Computed values

| Crystal | Symmetry | Functional | Remark | Static k value |
|---|---|---|---|---|
| KSeO4 | P-1 | PBEsol | - | 6 |
| CdMgSe₃Zn | Imm2 | PBEsol | doubtful | 9 |